We ran HLE16 on Te substituting for Br (site 2 of 2) in KTl2Br3 (space group C2/m) (1 in 15) and found that its M$_{tot}$ per cell is 0.988 μB and its largest atomic spin magnetic moment is 0.430 μB.
When a (11$\bar{2}$0)-oriented AlAgCo$_{2}$ surface (space group #187) (film thickness 4.0 Å) is calculated with PET-OMat-S (machine-learned potential), the surface formation energy is 1.45 J/m^2.
We ran HSE06 on TaNi2Al5 (space group I4/mmm) and found that its average DOS within approximately ±0.2 eV of the Fermi level is 0.204 states/eV per atom.
When gallium substituting for aluminum (Ga$_{\mathrm{Al}}$) (site 6 of 7) in Al$_{4}$Mo (space group #8) (1-in-24 replacement) is calculated with r2SCAN, the average DOS within approximately ±0.4 eV of the Fermi level is 0.337 states/eV per atom.
We ran HSE06 on beryllium substituting for bismuth (Be$_{\mathrm{Bi}}$) in Bi$_{2}$Ge$_{3}$O$_{9}$ (space group #176) (1-in-4 replacement) and found that its calculated widest gap in the density of states around E$_{F}$ is 4.764 eV and its calculated electronic gap between occupied and empty levels is 0.000 eV.
When Ag$_{3}$SiTe$_{4}$ (space group #31) is calculated with MACE-MPA-0 (machine-learned potential), the bulk elastic modulus is 34 GPa.
When Nb$_{2}$TaTiC$_{3}$ (space group #160) is calculated with PET-OMat-S (machine-learned potential), the V/N is 12.3 Å3/atom.
We ran r2SCAN on a (10$\bar{1}$0)-oriented CuRbCs$_{4}$Sb$_{2}$ surface (space group #166) (film thickness 9.1 Å) and found that its mean NN distance is 3.266 Å, its slab thickness between the outermost nuclei is 12.01 Å and its minimum distance between any two atoms is 2.492 Å.
We ran r2SCAN on magnesium substituting for lithium (Mg$_{\mathrm{Li}}$) in NiLuLiGe (space group #216) (1-in-8 replacement) and found that its lattice constant a is 6.198 Å, its mean dopant-site bond length (CN = 8) is 2.741 Å and its relative change in volume per atom is 1.537 %.
We ran LDA on a (110)-oriented HgAg$_{2}$GeSe$_{2}$Te$_{2}$ surface (space group #42) (film thickness 15.3 Å) and found that its ionisation energy is 5.33 eV.
When a (100)-oriented Cu$_{3}$Pt$_{4}$W surface (space group #139) (film thickness 7.8 Å) is calculated with BEEF-vdW (remark: doubtful: it includes the strain energy of another functional's geometry), the surface formation energy is 1.95 J/m^2.
When PbSn2ZnSe2S2 (space group P1) is calculated with PBEsol, the lattice constant a is 4.060 Å, the unit-cell parameter b is 6.826 Å, the lattice parameter c is 7.915 Å, the mass density is 5.940 g/cc, the mean NN distance is 2.549 Å and the mean nearest-neighbour distance of S is 2.496 Å.
When a neutral vacancy on the indium sublattice (V$_{\mathrm{In}}$) in InNi$_{5}$P (space group #123) (28 atoms/cell) is calculated with PBEsol, the average DOS within approximately ±0.4 eV of the Fermi level is 0.962 states/eV per atom.
We ran PBEsol on Mo$_{2}$TiZrGe$_{2}$ (space group #31) and found that its V/N is 16.3 Å3/atom.
When BaLaCuS3 (space group Cmcm) is calculated with TPSSh, the threshold energy for strong absorption (10 per micrometer) is 3.535 eV, the optical reflectance for 589 nm light is 19.81 %, the 589 nm refractive index is 2.604, the imaginary part of the refractive index at 589 nm is 0.001, the 193 nm refractive index is 2.573 and the imaginary part of the refractive index at 193 nm is 1.495.
When sodium substituting for copper (Na$_{\mathrm{Cu}}$) in Heusler AlCu$_{2}$Ti (1-in-16 replacement) is calculated with TM, the average DOS within approximately ±0.4 eV of the Fermi level is 0.459 states/eV per atom.